Computed values

A15 Nb$_3$Sn [Pm-3n], As$_{Sn}$, substituted fraction x = 1/8; r²SCAN; energy of substitution -0.80 eV
monoclinic Hf2 Mo1 Si4 Ti1 [Pm], Al$_{Si}$ (site 4 of 4), substituted fraction x = 1/16; TPSS (remark: doubtful: it includes the strain energy of another functional's geometry); energy of substitution 0.68 eV